Task: estimate the DFT (r2SCAN) result for Al<sub>3</sub>Fe<sub>2</sub> (space group I4/mmm, tetragonal).
Answer: E<sub>f</sub> -0.2 eV atom⁻¹

Task: estimate the a learned potential (on structures that it relaxed and DFT didn't) result for MgVO3 (space group P-1) (ion: Li, by: interstitial, directions: 1).
Answer: lowest barrier to long-range interstitial Li migration from a machine-learned interatomic potential 1.31 eV

Task: estimate the the study of doping limits (r²SCAN, against HSE06's band edges) result for MoNa<sub>2</sub>Te<sub>4</sub>O<sub>12</sub> (space group C2/c, monoclinic).
Answer: E<sub>C</sub> − E<sub>F</sub> at the n-type doping limit 0.92 eV and p-type pinning level E<sub>pin</sub> − E<sub>VBM</sub> 1.31 eV

Q: What does hybrid DFT (HSE06) give for La<sub>2</sub>BaO<sub>4</sub> (space group P1, triclinic)?
A: The calculated direct band gap is 4.54 eV, the calculated electronic band gap E<sub>g</sub> with SOC included is 4.51 eV, the density is 5.56 g/cc and the energy above the convex hull of competing phases is 37 meV/atom.

Task: estimate the DFT (r2SCAN) result for SnSc<sub>2</sub>Nd<sub>2</sub>SiO (space group C2/m, monoclinic) (remark: 4f moments left out).
Answer: total magnetic moment per atom 0.2 μB/atom

Q: What does r²SCAN+rVV10 give for CaNiBN (space group P4/nmm)?
A: The density is 4.44 g/cc, the energy above the convex hull of competing phases is -68 meV/atom, the cohesive energy E<sub>c</sub> is 5.57 eV atom⁻¹ and the electronic DOS g(E<sub>F</sub>) is 0.12 per eV per atom.
Measurements on it find a density of 4.309 g/cm³ (tetragonal, from X-ray cell).

Task: estimate the DFT (r2SCAN) result for Ca<sub>4</sub>H<sub>8</sub>N<sub>2</sub> (space group Cm, monoclinic).
Answer: atomic volume 12 Å^3/atom

Task: estimate the DFT (r2SCAN) result for WLiP (space group P4/nmm, tetragonal).
Answer: density 7.71 g/cc, energy above the convex hull of competing phases 117 meV/atom, cohesive energy E<sub>c</sub> 4.74 eV atom⁻¹ and electronic DOS g(E<sub>F</sub>) 0.36 per eV per atom

Q: What does r²SCAN+rVV10 give for the (100) surface of SrAg2GeS4 (space group I-42m)?
A: The ionization energy is 5.4 eV.

Task: estimate the r²SCAN+rVV10 result for Au<sub>3</sub>Cu<sub>3</sub>Cs<sub>2</sub>S<sub>4</sub> (space group P-1, triclinic).
Answer: total magnetic moment per atom 0.0 μB/atom

Task: estimate the r²SCAN+rVV10 result for Ru<sub>4</sub>SrCsAs<sub>4</sub> (space group P4/mmm, tetragonal).
Answer: calculated energy band gap 0.0 eV

Task: estimate the r²SCAN+rVV10 result for Sr2Mg3Se5 (space group P2/m).
Answer: E<sub>f</sub> -1.8 eV atom⁻¹

Q: What does RPBE give for the (010) surface of RhBi (space group Cmcm)?
A: The DFT-RPBE CO adsorption energy is -1.38 eV.

Q: What does the study of a defect in HSE06 (with r²SCAN's lattice and size correction) give for a H<sub>i</sub> center in Zr<sub>2</sub>Be<sub>3</sub>O<sub>7</sub> (space group P-42<sub>1</sub>m, tetragonal)?
A: The depth of the hydrogen interstitial donor level below the conduction band edge, from HSE06 is 1.65 eV, the HSE06 defect acceptor level above the VBM is 3.76 eV, the depth of the deepest CTL from the closest band edge (HSE06 hybrid functional) is 1.65 eV and the formation energy of interstitial H⁺ at the valence band maximum (HSE06, relative to H<sub>2</sub> gas) is -1.96 eV.

Task: estimate the PBE0 result for MgCaBa<sub>4</sub>H<sub>12</sub> (space group P-3m1, trigonal).
Answer: total magnetic moment per atom 0.0 μB/atom

Q: What does DFT (r2SCAN) give for Zr<sub>3</sub>ScC<sub>3</sub>Br<sub>2</sub> (space group P2/c, monoclinic)?
A: The atomic volume is 17 Å^3/atom.

Task: estimate the DFT (r2SCAN) result for ScBeZnMgNaSe<sub>5</sub> (space group R3m, rhombohedral).
Answer: calculated energy band gap 1.8 eV

Task: estimate the DFT (r2SCAN) result for Mo<sub>2</sub>RuSc<sub>17</sub>SbO<sub>36</sub> (space group P1, triclinic).
Answer: atomic volume 11 Å^3/atom

Q: What does r²SCAN+U+rVV10 give for Fe<sub>7</sub>Si<sub>3</sub>O<sub>18</sub>H<sub>8</sub> (space group P1, triclinic)?
A: The elastic shear modulus is 30 GPa and the Young's modulus E is 80 GPa.

Q: What does r²SCAN+rVV10 give for Sn(BF4)F (space group P21)?
A: The total magnetic moment per atom is 0.0 μB/atom.

Q: What does DFT (r2SCAN) give for WP<sub>3</sub> (space group Pnma, orthorhombic)?
A: The elastic shear modulus is 110 GPa and the Young's modulus E is 270 GPa.

Task: estimate the hybrid DFT (HSE06) result for Sc<sub>4</sub>Au<sub>3</sub>AgO<sub>8</sub> (space group R-3m, rhombohedral).
Answer: E<sub>f</sub> -2.3 eV atom⁻¹

Q: What does DFT (r2SCAN) give for CsPr<sub>5</sub>Ru<sub>9</sub>Ir<sub>3</sub>Si<sub>10</sub>Bi<sub>2</sub> (space group Pmm2, orthorhombic)?
A: The mean specific surface energy of the Wulff polyhedron is 0.64 J/m^2, the surface area fraction of the dominant form on the equilibrium crystal shape is 76 %, the flatness of the minimum-surface-energy crystal shape is 6.08, the elongation of the equilibrium morphology is 1, the sphericity of the Wulff shape is 0.57 and the 5 nm particle formation energy is -0.666 eV atom⁻¹.

Q: What does DFT (r2SCAN) give for Sn<sub>3</sub>Cu<sub>3</sub>Ir<sub>4</sub>Zr<sub>4</sub>Sc<sub>3</sub>Sb<sub>4</sub> (20-1) (space group C2, monoclinic)?
A: The surface energy σ is 1.6 J/m^2.